Simulation summary

1. Ni4P3S5 (space group R3, rhombohedral): r²SCAN K0 108 GPa
2. Li6MgBr2Cl6 (space group Fm-3m): r²SCAN NN Mg–Cl separation 2.51 angstrom, NN Li–Br separation 2.62 angstrom